When a Ga atom (bonded to 4 O; 3.26 Å from the defect) at an O vacancy holding one H (charge +1; as H on metal; the missing O was bonded to 1 In and 3 Zn; nearest metals Zn at 1.8 Å, Zn at 2.0 Å, In at 2.2 Å, Zn at 2.6 Å and Ga at 3.3 Å) in amorphous InGaZnO4 (a-InGaZnO4) is calculated with HSE06 on r2SCAN geometries (remark: such values missed their lab check; a learned potential made the glass; the sign means little, as η is near 1), the ⁷¹Ga quadrupole coupling constant (C_Q) is 11.1 MHz.